HfZrS2Te2 (Cm), 2D sheet, 2 layers thick by HSE06+D3(BJ) => calculated minimum direct band gap 0.730 eV
SrSn2Se3 (P-3m1), (10-10) face, slab thickness = 11.1 Å by HSEsol => calculated minimum direct band gap 0.972 eV
InAlSe2 (P-1), (100) face, slab thickness = 4.9 Å by HISS => calculated minimum direct band gap 2.211 eV
Al2Se5 (C2/m), 2D sheet, 2 layers thick by N12-SX => calculated minimum direct band gap 2.496 eV
SrH2S2 (P-3m1), 2D sheet, 2 layers thick by HSE06+D3 => calculated minimum direct band gap 4.863 eV, hole effective mass (harmonic mean over directions) 0.814 m0
In2GaAlTe4 (C2), (100) face, slab thickness = 7.0 Å by HISS => calculated minimum direct band gap 1.976 eV
Hf4ZrS4Se6 (Cm) by HISS => calculated minimum direct band gap 1.740 eV, hole effective mass (harmonic mean over directions) 0.307 m0
Y2Ge3N4O3 (P-421m), (100) face, slab thickness = 11.7 Å by DFT (r2SCAN) => calculated minimum direct band gap 2.550 eV
LaPSe (Pnma), (110) face, slab thickness = 10.3 Å by HISS+SOC => calculated minimum direct band gap 1.304 eV
Sc2S3 (P-3m1) by GW (G₀W₀@r2SCAN) => calculated minimum direct band gap 3.908 eV; vs experiment: Sc2S3 (Fddd): band gap 2.8 eV
CaAuSb, (10-10) film, about 8 Å thick by DFT (r2SCAN) => calculated minimum direct band gap 0.270 eV
HgZn2S3 (R3m), (11-20) face, slab thickness = 3.9 Å by hybrid DFT (HSE06) => calculated minimum direct band gap 3.268 eV
NbCuTe2 (P21/m), (010) face, slab thickness = 5.7 Å by DFT (r2SCAN) => calculated minimum direct band gap 0.552 eV
TiSn3S2Se6 (Cm), 2D sheet, 2 layers thick by r2SCAN+rVV10+SOC => calculated minimum direct band gap 0.895 eV
MgCd2Cl6 (C2/m) by HSEsol => calculated minimum direct band gap 5.155 eV
TlInF3 (C2/m), (010) surface, 8.7 Å film by HISS => calculated minimum direct band gap 3.612 eV
Nb3TeCl7 (P-3m1), sheet, 2 layers by HISS => calculated minimum direct band gap 2.014 eV, hole effective mass (harmonic mean over directions) 3.096 m0
KBaBi (P63/mmc) by hybrid DFT (HSE06) => calculated minimum direct band gap 0.319 eV
Bi5SbS2Te7 (Cm), 2D sheet, 1-layer slab by HSE06+D3(BJ) => calculated minimum direct band gap 1.475 eV, hole effective mass (harmonic mean over directions) 0.521 m0
HfZrS2Se2 (Pm), sheet, 2 layers by HSE06+D3(BJ) => calculated minimum direct band gap 1.408 eV, hole effective mass (harmonic mean over directions) 0.227 m0
Mo2SSe2Te (Cm), 2D sheet, 2 layers thick by HISS => calculated minimum direct band gap 1.712 eV
CuPtBiS3 (P212121), (001) face, slab thickness = 6.2 Å by hybrid DFT (HSE06) => calculated minimum direct band gap 1.790 eV
SbS2 (C2/m) by HSE06+D3 => calculated minimum direct band gap 1.485 eV
BSe (R3m), 2D sheet, 2 layers thick by DFT (r2SCAN) => calculated minimum direct band gap 3.329 eV